When CsNd2Br7 [Cmc21] is calculated with r2SCAN (remark: 4f levels left out), the calculated band gap is 3.8 eV.

When rhombohedral Li₂YScSe₂S₂ [R3̄m] is calculated with HSE06, the calculated band gap is 2.1 eV.

When orthorhombic Hf(CN₂)₂ [Pnnm] is calculated with HSE06, the calculated band gap is 3.5 eV.

We ran r2SCAN on orthorhombic NaCaDyZn₃O₆ [P2₁2₁2₁] (remark: 4f levels left out) and found that its calculated band gap is 2.5 eV.

When hexagonal SrCuSb [P6₃/mmc] is calculated with r²SCAN+rVV10, the calculated band gap is 0.1 eV.

When monoclinic Na₄ZnO₃ [Cc] is calculated with HSE06, the calculated band gap is 2.8 eV.

We ran an optimally tuned hybrid with spin-orbit coupling on SrHg3B4O10 [P1] and found that its calculated band gap is 4.9 eV.

We ran r2SCAN on Cs4HgGa2GeTe8 [Cc] and found that its calculated band gap is 0.5 eV.

When Cs4Pt3S5 [R-3] is calculated with r2SCAN, the calculated band gap is 1.9 eV.

When orthorhombic La₃MnO₇ [Cmcm] is calculated with r2SCAN, the calculated band gap is 0.0 eV.

When orthorhombic CsCuTe₂SeS [P2₁2₁2₁] is calculated with r2SCAN, the calculated band gap is 0.9 eV.

When ZnSeO3 [Pnma] is calculated with r²SCAN+rVV10, the calculated band gap is 4.2 eV.

When tetragonal ZrSiTe [P4/nmm] is calculated with r²SCAN+rVV10, the calculated band gap is 0.0 eV.

When triclinic MgAl₈NO₁₃F₃ [P1̄] is calculated with r²SCAN+rVV10, the calculated band gap is 0.0 eV.

When tetragonal InTh₃N₅ [P4/ncc] is calculated with r²SCANh, the calculated band gap is 3.2 eV.

When cubic Ca₆Sn₂NH [Fm3̄m] is calculated with HSE06, the calculated band gap is 1.0 eV.